Calculated properties

a mean-field microkinetic model on rev-vdW-DF2 (worse than guessing on published processes) predicts that thermal Rh ALD on Rh(100) (Rh(hfac)(CO)2/purge/NH3/purge) (doses: 10 Pa for 2 s then 100 Pa for 10 s, with 5 s purges, hfac: hexafluoroacetylacetonate) (remark: this model missed its lab check; the model has no sink for the precursor's carbon, so any that stays limits growth; saturation is unsure, as dense layers rebuild the surface; no growth of Rh, with solid C favoured; that may be false, as this functional puts deposition too far uphill) has a net per-cycle Rh growth at 100 °C of 0.00 atoms/nm², a net per-cycle Rh growth at 200 °C of 0.00 atoms/nm² and a net per-cycle Rh growth at 300 °C of 0.00 atoms/nm².